Calculated properties

* RuCl₂(CO)₃ on Al/Ru(0001) at an Al precoverage of 13.8 atoms/nm², periodic surface cell of 1.02 square nanometres: optB88-vdW//rev-vdW-DF2 (remark: the same calculation in rev-vdW-DF2 missed its lab check on clean surfaces; an adsorbed state may be short-lived; it may split as it lands) adsorption energy, with more negative values meaning stronger binding -3.63 eV, change in adsorption energy relative to the clean surface (positive = weaker binding) 1.12 eV